Calculated properties

- Cs₂O₈IBr (space group I-4m2), (001)-plane biaxial strain: +1.5%: HSE calculated smallest direct gap 4.645 eV
- ferroelectric LiTaO₃, (0001)-plane biaxial strain: +1.5%: HSE calculated smallest direct gap 5.289 eV [measured: unstrained LiTaO3 (R3c): smallest direct gap 4.9 eV (298 K)]
- CdZn₂SSe₂ (space group Imm2), in the unit cell of MgZn₂SSe₂: HSE calculated smallest direct gap 2.262 eV
- BaScSiF (space group P4/nmm): r²SCAN calculated smallest direct gap 0.890 eV